Within LDA, HfTi2WO8 [Imm2] (remark: doubtful: it includes the strain energy of another functional's geometry) is found to have a formation energy of -3.17 eV/atom.
Within r2SCAN+rVV10, monoclinic CdPbS2 [Cm, no. 8] is found to have a formation energy of -0.58 eV/atom.
Within PBE, a sheet of HfSSe (remark: doubtful: it includes the strain energy of another functional's geometry) is found to have a formation energy of -1.26 eV/atom.
Ba2Sr2Mn2O7 [P21/c] was studied in PBE+U, where its formation energy equals -2.71 eV/atom.
Cd2AsI [P3m1] was studied in SevenNet-0 (machine-learned potential), where its formation energy equals -0.33 eV/atom.
W3MoO12 [Amm2] was studied in PBE (remark: doubtful: it includes the strain energy of another functional's geometry), where its formation energy equals -2.09 eV/atom.
monoclinic ZrH4 [C2/c, no. 15] was studied in rev-vdW-DF2, where its formation energy equals 0.62 eV/atom.
Within PBE, BaPbFeBiO6 [F-43m] (spins ferromagnetic) (remark: doubtful: it includes the strain energy of another functional's geometry) is found to have a formation energy of -1.43 eV/atom.
orthorhombic Zn3SeTe2 [Immm, no. 71] was studied in PET-OMat-S (machine-learned potential), where its formation energy equals -0.24 eV/atom.
Within PBE, Pd4Sn2Si3 [Amm2] is found to have a formation energy of -0.22 eV/atom.
Within SevenNet-0 (machine-learned potential), Cs2Cd2Br3F3 [R-3m] is found to have a formation energy of -1.82 eV/atom.
Within SCAN, monoclinic GaIn3Se4 [Pm, no. 6] (remark: doubtful: it includes the strain energy of another functional's geometry) is found to have a formation energy of -0.62 eV/atom.